| Crystal | Space group | Theory | Result |
|---|---|---|---|
| monoclinic Ac2MgTiS6 | C2/m | r2SCAN shifted to the HSE06 gap | long-wavelength limit of the optical refractive index n∞ 2.78; high-frequency dielectric constant ε∞ 7.70; real part of the complex refractive index at 589 nm 3.46; static electronic birefringence 0.039; refractive-index anisotropy at 589 nm 0.342; photon energy at which the direct absorption coefficient reaches 1 μm⁻¹ 1.96 eV |
| NdMn2O5 | Pbam | r2SCAN+U shifted to the HSE06 gap | long-wavelength limit of the optical refractive index n∞ 2.25; high-frequency dielectric constant ε∞ 5.08; real part of the complex refractive index at 589 nm 2.35; static electronic birefringence 0.161; refractive-index anisotropy at 589 nm 0.178; reciprocal dispersive power 16 |
| triclinic Ca3Fe4V6O24 | P-1 | r2SCAN+U shifted to the HSE06 gap | long-wavelength limit of the optical refractive index n∞ 2.07; high-frequency dielectric constant ε∞ 4.29; real part of the complex refractive index at 589 nm 2.16; static electronic birefringence 0.056; refractive-index anisotropy at 589 nm 0.061; reciprocal dispersive power 17 |
| monoclinic Rb3Na2ReO6 | C2/m | r2SCAN shifted to the HSE06 gap | long-wavelength limit of the optical refractive index n∞ 1.88; high-frequency dielectric constant ε∞ 3.55; real part of the complex refractive index at 589 nm 1.96; static electronic birefringence 0.031; refractive-index anisotropy at 589 nm 0.035; reciprocal dispersive power 15 |
| cubic Fr2KEuF6 | Fm-3m | r2SCAN shifted to the HSE06 gap | long-wavelength limit of the optical refractive index n∞ 1.45; high-frequency dielectric constant ε∞ 2.11; real part of the complex refractive index at 589 nm 1.46; reciprocal dispersive power 120; photon energy at which the direct absorption coefficient reaches 1 μm⁻¹ 7.35 eV; calculated E_onset − Eg 2.07 eV |
| monoclinic V3Si2O8 | Pc | r2SCAN+U shifted to the HSE06 gap | long-wavelength limit of the optical refractive index n∞ 2.23; high-frequency dielectric constant ε∞ 4.97; real part of the complex refractive index at 589 nm 2.44; static electronic birefringence 0.434; refractive-index anisotropy at 589 nm 1.294; photon energy at which the direct absorption coefficient reaches 1 μm⁻¹ 1.70 eV |
| triclinic C8H16F4O2Te | P-1 | r2SCAN+rVV10 shifted to the HSE06 gap | long-wavelength limit of the optical refractive index n∞ 1.59; high-frequency dielectric constant ε∞ 2.54; real part of the complex refractive index at 589 nm 1.61; static electronic birefringence 0.060; refractive-index anisotropy at 589 nm 0.066; reciprocal dispersive power 53 |
| tetragonal Na2MgGeS4 | I-4 | r2SCAN shifted to the HSE06 gap | long-wavelength limit of the optical refractive index n∞ 2.01; high-frequency dielectric constant ε∞ 4.05; real part of the complex refractive index at 589 nm 2.09; static electronic birefringence 0.038; refractive-index anisotropy at 589 nm 0.038; reciprocal dispersive power 19 |
| triclinic Li2CaCeBr8 | P-1 | r2SCAN+rVV10 shifted to the HSE06 gap | long-wavelength limit of the optical refractive index n∞ 1.90; high-frequency dielectric constant ε∞ 3.61; real part of the complex refractive index at 589 nm 2.04; static electronic birefringence 0.097; refractive-index anisotropy at 589 nm 0.151; photon energy at which the direct absorption coefficient reaches 1 μm⁻¹ 2.41 eV |
| orthorhombic thallium tetrathiophosphate | Pnma | r2SCAN+rVV10 shifted to the HSE06 gap | long-wavelength limit of the optical refractive index n∞ 2.60; high-frequency dielectric constant ε∞ 6.76; real part of the complex refractive index at 589 nm 2.81; static electronic birefringence 0.007; refractive-index anisotropy at 589 nm 0.013; photon energy at which the direct absorption coefficient reaches 1 μm⁻¹ 2.99 eV |
| Rb2CdCl3F | Immm | r2SCAN+rVV10 shifted to the HSE06 gap | long-wavelength limit of the optical refractive index n∞ 1.64; high-frequency dielectric constant ε∞ 2.67; real part of the complex refractive index at 589 nm 1.66; static electronic birefringence 0.052; refractive-index anisotropy at 589 nm 0.056; reciprocal dispersive power 46 |
| rhombohedral AcBiCd2O6 | R3 | r2SCAN shifted to the HSE06 gap | long-wavelength limit of the optical refractive index n∞ 2.12; high-frequency dielectric constant ε∞ 4.48; real part of the complex refractive index at 589 nm 2.22; static electronic birefringence 0.050; refractive-index anisotropy at 589 nm 0.058; photon energy at which the direct absorption coefficient reaches 1 μm⁻¹ 2.93 eV |
| ZrFeIrAl | F-43m | r2SCAN shifted to the HSE06 gap | long-wavelength limit of the optical refractive index n∞ 4.57; high-frequency dielectric constant ε∞ 20.8; real part of the complex refractive index at 589 nm 5.88; photon energy at which the direct absorption coefficient reaches 1 μm⁻¹ 1.65 eV; calculated E_onset − Eg 0.03 eV; photon energy at which the direct absorption coefficient reaches 10 μm⁻¹ 1.71 eV |
| monoclinic Ca5PdO6 | C2/m | r2SCAN shifted to the HSE06 gap | long-wavelength limit of the optical refractive index n∞ 1.99; high-frequency dielectric constant ε∞ 3.98; real part of the complex refractive index at 589 nm 2.07; static electronic birefringence 0.012; refractive-index anisotropy at 589 nm 0.029; reciprocal dispersive power 15 |
| hexagonal KBiZn4O7 | P63mc | r2SCAN shifted to the HSE06 gap | long-wavelength limit of the optical refractive index n∞ 2.19; high-frequency dielectric constant ε∞ 4.79; real part of the complex refractive index at 589 nm 2.33; static electronic birefringence 0.028; refractive-index anisotropy at 589 nm 0.153; photon energy at which the direct absorption coefficient reaches 1 μm⁻¹ 1.54 eV |
| Cd(CH4N2S)2(SCN)2·2H2O | P-1 | r2SCAN+rVV10 shifted to the HSE06 gap | long-wavelength limit of the optical refractive index n∞ 1.83; high-frequency dielectric constant ε∞ 3.36; real part of the complex refractive index at 589 nm 1.88; static electronic birefringence 0.356; refractive-index anisotropy at 589 nm 0.392; reciprocal dispersive power 26 |